| compound | symmetry | case | theory | remark | result |
|---|---|---|---|---|---|
| TaAgS2 | P63/mmc | (10-10) surface, 11.4 Å film | r2SCAN+D3(BJ)-ATM | doubtful: it includes the strain energy of another functional's geometry | surface energy γ 1.22 J m⁻² |
| MnSiGe | Fmm2 | - | MS0 | - | net spin moment 0.33 μ_B/atom |
| NbW4Mo intermetallic | Amm2 | (110) facet, 7.8 Å film | GGA-PBEsol | - | density of states within about 0.2 eV of the Fermi energy 0.825 states/eV per atom |
| indium gallium selenide (In2GaSe3) | C2/m | Cd_In center (next to 1 In and 3 Se), 1 in 12 | HSE06+D3(BJ) | - | computed largest Eg near the Fermi energy 1.456 eV; computed gap between the highest occupied and lowest unoccupied levels 0.000 eV |
| trirutile-type MgBi2O6 | - | Cl_O center (site 2 of 2), 1 in 24 | r²SCAN | - | cell parameter a 4.913 angstrom; c-axis lattice parameter 9.900 angstrom; average distance from the dopant site to its 3 nearest neighbors 2.481 angstrom; lattice volume change on a per-atom basis 4.320 % |
| gallium aluminum phosphide (Ga2AlP3) | Pm | Sn_Al center (site 1 of 2), 1 in 4 | GGA-PBEsol | - | computed largest Eg near the Fermi energy 1.171 eV; computed gap between the highest occupied and lowest unoccupied levels 0.000 eV |
| zirconium molybdenum tungsten oxide (ZrMoWO8) | Cc | - | MS0 | - | absorption edge at α = 10 μm⁻¹ 3.781 eV; optical reflectance for 589 nm light 16.66 %; 589 nm refractive index 2.379; extinction coefficient k at 589 nm 0.000; 193 nm refractive index 2.064; extinction coefficient k at 193 nm 1.279 |
| lutetium copper oxide (LuCu6O8) | I4/mmm | N_O center, 1 in 16 | r²SCAN | - | density of states within about 0.4 eV of the Fermi energy 0.434 states/eV per atom |